Calculated properties

AgBa2TlI6 (R3), on the lattice of KBa2TlI6 | DFT-LDA | calculated smallest direct gap: 2.948 eV
SrCdAsI (R-3m), +2% biaxial strain in the (0001) plane | r2SCAN+D3(BJ) | calculated smallest direct gap: 0.908 eV
MgZn4SSe4 (I-4m2) | vdW-DF3-opt2 | calculated smallest direct gap: 1.453 eV
Cs2Y2S3Te (P3m1) | DD-RSH-CAM | calculated smallest direct gap: 2.967 eV
ordered SrSe0.25Te0.75 (Cmmm) | HSE | calculated smallest direct gap: 2.516 eV
As2Se3 (C2/m), -1.5% uniaxial strain along [010] | r2SCAN+rVV10 | calculated smallest direct gap: 0.848 eV [experimental value: unstrained As2Se3 (phase not stated): smallest direct gap = 2.0 eV (single crystal, 300 K, optical absorption)]
ordered Mg0.2Cd0.8Se (I-4) | GGA-PBEsol | calculated smallest direct gap: 0.885 eV
ordered Sc0.5Al0.5N (P3m1), uniaxial strain ε = -1.5% along [11-20] | evGW@r2SCAN | calculated smallest direct gap: 5.093 eV
α-tin selenide, strained +2.25% in shear between [010] and [100] | DFT-LDA (remark: doubtful: the cell may not be fully relaxed) | calculated smallest direct gap: 0.846 eV [experimental value: unstrained SnSe (orthorhombic, Pnma): smallest direct gap = 1.2 eV (300 K)]
potassium antimonide (P63/mmc) | GGA-PBEsol | calculated smallest direct gap: 0.453 eV [experimental value: band gap = 1.1 eV (hexagonal, Na3As type, n-type)]
H4SnNCl3 (R3) | r²SCAN | calculated smallest direct gap: 3.043 eV
Cd2In2O5 (R3m), cell parameters taken from Zn2In2O5 | mBJ | calculated smallest direct gap: 2.227 eV